Mg3 Ti1 Zn8 [P3m1, #156]
functional: r2SCAN meta-GGA
electron occupation of the 3d subshell per titanium atom: 3.3
Ti 3d-band center vs. EF (occupied states): -1.19 eV
electron occupation of the 3d subshell per zinc atom: 10
Zn 3d-band center vs. EF (occupied states): -7.79 eV

Zr2Co3Si4 [Cmce]
functional: r2SCAN meta-GGA
electron occupation of the 4d subshell per zirconium atom: 3.3
Zr 4d-band center vs. EF (occupied states): -2.82 eV
electron occupation of the 3d subshell per cobalt atom: 8.0
Co 3d-band center vs. EF (occupied states): -2.01 eV
electron occupation of the 3p subshell per silicon atom: 2.9
Si 3p-band center vs. EF (occupied states): -4.13 eV

C14H16Ag2F6N6O8S2 [C2/m]
functional: r2SCAN+rVV10
electron occupation of the 2p subshell per nitrogen atom: 3.2
centroid of the occupied N 2p PDOS (E_VBM = 0): -5.21 eV
electron occupation of the 1s subshell per hydrogen atom: 0.5
centroid of the occupied H 1s PDOS (E_VBM = 0): -7.04 eV
electron occupation of the 3p subshell per sulfur atom: 1.4
centroid of the occupied S 3p PDOS (E_VBM = 0): -7.60 eV

Br6 Ce1 Cs1 Rb1 [P-31c, #163]
functional: r2SCAN+rVV10
electron occupation of the 5p subshell per cesium atom: 6.0
centroid of the occupied Cs 5p PDOS (E_VBM = 0): -6.43 eV
electron occupation of the 4p subshell per rubidium atom: 6.0
centroid of the occupied Rb 4p PDOS (E_VBM = 0): -8.98 eV
electron occupation of the 5d subshell per cerium atom: 2.0
electron occupation of the 4f subshell per cerium atom: 1.0